HSE run on Heusler ScAu2Al, (110)-oriented surface, t_film = 4.6 Å (remark: doubtful) finished: density of states within about 0.2 eV of the Fermi level = 0.358 states/eV per atom
r2SCAN+SOC run on Ti2IrSi2 (C2/m), (010)-oriented surface, t_film = 3.9 Å finished: density of states within about 0.2 eV of the Fermi level = 0.940 states/eV per atom
vdW-DF3-opt1 run on Ta2WB2 (P4/mbm), (100)-oriented surface, t_film = 12.1 Å finished: density of states within about 0.2 eV of the Fermi level = 0.480 states/eV per atom
HSE run on Sc2NiGa (P4/mmm), (110)-oriented surface, t_film = 4.5 Å finished: density of states within about 0.2 eV of the Fermi level = 0.881 states/eV per atom
GGA-PBEsol run on Ir4Al (I4/m) finished: density of states within about 0.2 eV of the Fermi level = 0.740 states/eV per atom, shear modulus (Hill average) = 153.6 GPa, Young's modulus (Hill average) = 397.0 GPa, elastic constant C11 = 478.6 GPa, elastic constant C12 = 249.8 GPa, elastic constant C13 = 238.8 GPa
rVV10 run on LaRh2P2 (P4/nmm), (100)-oriented surface, t_film = 12.5 Å finished: density of states within about 0.2 eV of the Fermi level = 0.396 states/eV per atom
GGA-PBEsol run on Ti2NiAl (I4/mmm), (100)-oriented surface, t_film = 8.2 Å finished: density of states within about 0.2 eV of the Fermi level = 0.984 states/eV per atom
r²SCAN run on CoCu2 (P2/m), (001)-oriented surface, t_film = 12.3 Å finished: density of states within about 0.2 eV of the Fermi level = 0.586 states/eV per atom, spin polarisation near the Fermi level = -49.87 %, largest spin moment on one atom = 1.982 μB
r2SCAN+SOC run on Sc2HfIr2 (P-3m1), (11-20)-oriented surface, t_film = 8.9 Å finished: density of states within about 0.2 eV of the Fermi level = 0.785 states/eV per atom
r²SCAN run on La2Pt6Zn (P-3m1), (0001)-oriented surface, t_film = 18.2 Å finished: density of states within about 0.2 eV of the Fermi level = 0.269 states/eV per atom
r2SCAN+D3(BJ)+SOC run on BaZn2AlSn (I4mm), (100)-oriented surface, t_film = 11.5 Å finished: density of states within about 0.2 eV of the Fermi level = 0.322 states/eV per atom
HSE run on Au2Al (Fm-3m), (110)-oriented surface, t_film = 4.2 Å finished: density of states within about 0.2 eV of the Fermi level = 0.270 states/eV per atom